First-principles data

free-standing (001) slab of monoclinic (P21/c) HfO2 with 6 cation layers, after adsorption of 2 H2O per 26 Å² on each of the two surfaces by one-shot HSE06 on r²SCAN+rVV10 orbitals and geometries (remark: not checked against measurements) => E − E_ref (ref.: bulk monoclinic P21/c with isolated H2O at 0 K) 10.3 meV per cation
free-standing (110) slab of tetragonal (P42/nmc) ZrO2 with 8 cation layers, indexed with a = 3.6 Å, b = 3.6 Å, c = 5.2 Å, coverage of 2 H2O per 26 Å² on each surface by LDA on r²SCAN+rVV10 geometries (remark: not checked against measurements) => E − E_ref (ref.: bulk monoclinic P21/c with isolated H2O at 0 K) -74.7 meV per cation, energy of the uncleaved crystal above the bulk monoclinic phase (space group P21/c) 54.7 meV per cation
freestanding (100)-oriented nonpolar Pbcn Hf0.5Zr0.5O2 thin film with a thickness of 6 cation layers, Miller indices referred to a 4.9 × 5.7 × 5.2 Å cell, alternating Hf and Zr planes, 1 H2O adsorbed per 30 Å² cell on each surface by LDA on r²SCAN+rVV10 geometries (remark: not checked against measurements) => E − E_ref (ref.: bulk monoclinic P21/c with isolated H2O at 0 K) 458.9 meV per cation, energy of the uncleaved crystal above the bulk monoclinic phase (space group P21/c) 194.4 meV per cation